[PET-MAD-S 1.6 (machine-learned potential)] CsCl-type RhMg: longitudinal wave velocity of the polycrystalline aggregate = 5.361 km/s, polycrystalline transverse sound velocity = 3.105 km/s, Debye temperature ΘD from the average sound velocity = 418.8 K
[PET-MAD-S 1.6+D3(BJ) (machine-learned potential)] rhombohedral ZnSiN₂ (zinc silicon nitride) (#160): c44 = 83.01 GPa
[LDA] rhombohedral Co₄Mn₂GeSb (#166), -3% biaxial (0001) strain at constant perpendicular cell length: calculated energy band gap = 0.00 eV
[PBEsol] HfZr2O6 (I4/mmm), at 3 GPa: calculated minimum direct energy gap = 3.537 eV